Simulation summary

MoSSe (P-6m2), neutral Se_S defect, 24-atom supercell, referenced to the pure elements / vdW-DF2 (remark: doubtful: it includes the strain energy of another functional's geometry) / formation energy: 1.03 eV